First-principles data

A Zn atom (bonded to 4 O; 3.79 Å from the defect) at an O vacancy holding one H (charge -1; as H on metal; the missing O was bonded to 1 In, 1 Ga and 2 Zn; nearest metals Ga at 1.7 Å, Zn at 1.9 Å, In at 2.4 Å, Zn at 2.5 Å and Ga at 3.5 Å) in amorphous InGaZnO4 (cooled at 3 K/ps) was studied in LAK on r2SCAN geometries (remark: such values missed their lab check; a learned potential made the glass; it may ionize in a larger cell; metals trap two of the electrons, and in HSE06 such forms are almost never as stable as charge +1; the sign means little, as η is near 1), where its quadrupole coupling C_Q of ⁶⁷Zn equals -29.8 MHz.

A Zn atom (bonded to 4 O at 1.88 to 2.00 Å) in amorphous In-Ga-Zn oxide (In:Ga:Zn = 1:1:2) (defect-free, quenched sample 3) was studied in HSE06 on r2SCAN geometries (remark: such values missed their lab check; a learned potential made the glass), where its quadrupole coupling C_Q of ⁶⁷Zn equals -21.5 MHz.

A Zn atom (bonded to 5 O at 1.91 to 2.19 Å) in non-crystalline In–Ga–Zn oxide with [In]:[Ga]:[Zn] = 1:1:4 (defect-free quenched configuration #3) was studied in HSE06 on r2SCAN geometries (remark: such values missed their lab check; a learned potential made the glass), where its quadrupole coupling C_Q of ⁶⁷Zn equals -16.5 MHz.

Within HSE06 on r2SCAN geometries, a Zn atom (bonded to 5 O; 3.90 Å from the defect) at an O vacancy holding two H (charge +2; as one H on metal and a hydroxyl; the missing O was bonded to 1 In and 3 Zn; nearest metals Zn at 1.8 Å, In at 2.0 Å, Zn at 2.4 Å, Zn at 2.4 Å and In at 3.6 Å) in non-crystalline In–Ga–Zn oxide with [In]:[Ga]:[Zn] = 5:1:6 (remark: such values missed their lab check; a learned potential made the glass; includes a lasting rearrangement of the glass) is found to have a quadrupole coupling C_Q of ⁶⁷Zn of -7.8 MHz.

Within LAK on r2SCAN geometries, a Zn atom (bonded to 3 O and 1 H; to 4 O without the defect; 1.98 Å from the defect) at an O vacancy holding two H (charge 0; as two H on metals; the missing O was bonded to 1 In and 3 Zn; nearest metals Zn at 2.0 Å, Zn at 2.1 Å, In at 2.4 Å, Zn at 2.6 Å and Zn at 2.6 Å) in amorphous ternary oxide containing indium and zinc in a mole ratio of 1 to 5 (remark: such values missed their lab check; a learned potential made the glass) is found to have a quadrupole coupling C_Q of ⁶⁷Zn of 40.7 MHz.

A Zn atom (bonded to 3 O; to 4 O without the defect; 1.43 Å from the defect) at an O vacancy (charge 0; the missing O was bonded to 1 Ga and 3 Zn; nearest metals Zn at 1.4 Å, Zn at 1.6 Å, Zn at 2.0 Å, Ga at 2.5 Å and Zn at 2.9 Å) in non-crystalline In–Ga–Zn oxide with [In]:[Ga]:[Zn] = 1:3:6 was studied in HSE06 on r2SCAN geometries (remark: such values missed their lab check; a learned potential made the glass), where its quadrupole coupling C_Q of ⁶⁷Zn equals 17.4 MHz.

A Zn atom (bonded to 4 O; to 5 O without the defect; 3.49 Å from the defect) at interstitial H (charge -1; as H on metal; nearest metals In at 1.8 Å, In at 2.5 Å, In at 2.9 Å, Zn at 3.3 Å and Zn at 3.5 Å) in non-crystalline In–Ga–Zn oxide with [In]:[Ga]:[Zn] = 4:1:1 was studied in LAK on r2SCAN geometries (remark: such values missed their lab check; a learned potential made the glass; usually not the lowest form at this charge; includes a lasting rearrangement of the glass), where its quadrupole coupling C_Q of ⁶⁷Zn equals -21.8 MHz.

A Zn atom (bonded to 4 O; 3.46 Å from the defect) at an O vacancy holding two H (charge +2; as one H on metal and a hydroxyl; the missing O was bonded to 2 In and 2 Zn; nearest metals Zn at 1.8 Å, Zn at 2.3 Å, In at 2.5 Å, In at 2.6 Å and Zn at 2.8 Å) in amorphous ternary oxide containing indium and zinc in a mole ratio of 1 to 3 was studied in LAK on r2SCAN geometries (remark: such values missed their lab check; a learned potential made the glass), where its quadrupole coupling C_Q of ⁶⁷Zn equals 18.9 MHz.